Computed values

rhombohedral ordered Zn0.75Hg0.25Te in R3m; MACE-MPA-0 (machine-learned potential); volume: 31.5 Å³/atom
tetragonal SnPbGe2 in P-4m2, under uniaxial strain of -1% in the [001] direction; PET-OMAD-S (machine-learned potential); volume: 30.0 Å³/atom
LiCaSnNbO6 in F-43m; PBE (remark: doubtful: it includes the strain energy of another functional's geometry); formation energy: -2.18 eV/atom
Mg2CdZnO4 in P3m1, P3m1 order with 10% unlike pairs; PBEsol; formation energy: -1.95 eV/atom
trigonal ordered Ta0.25Nb0.75P in P3m1; PBEsol; calculated band gap: 0.00 eV
W2Si3Ge in Amm2; PBEsol; lattice constant a: 4.571 Å; lattice constant b: 4.574 Å; lattice constant c: 7.917 Å; density: 10.53 g/cm³; mean distance to the nearest neighbour: 2.610 Å
tetragonal Ce2NbVO8 in I-4; optB88-vdW; net magnetic moment: 0.17 μB/atom
trigonal InGa3Te2Se2 in P3m1; PET-OMat-S+D3(BJ) (machine-learned potential); bulk modulus: 25 GPa
rhombohedral ordered Mg0.5Zn0.5O in R3m, +1.2% (0001) biaxial strain; revPBE+D3; volume: 12.6 Å³/atom
trigonal Sc2InN3 in P-3m1, +3% biaxial (0001) strain at constant perpendicular cell length; CHGNet 0.3.0 (machine-learned potential); energy relative to the unstrained cell: 24.77 meV/atom; mean in-plane stress, positive in tension: 10.48 GPa
CdCu4S5 in R3m; PBEsol; density of states within about 0.2 eV of the Fermi level: 0.723 states/eV per atom
triclinic Na2LiNi3O6 in P-1, -1.5% (010) biaxial strain; PBEsol; longest distance from Na to its first shell of neighbours: 2.322 Å; strain normal to the (010) plane: 1.319 %